Simulation summary

PET-MAD-S 1.6 (machine-learned potential) run on AlIn2F9 [P-3m1, No. 164] (remark: doubtful: the cell and its end members may not have kept one structure) finished: alloy formation enthalpy from the Pm-3m parent compounds AlF3 and InF3 = 8.454 meV atom⁻¹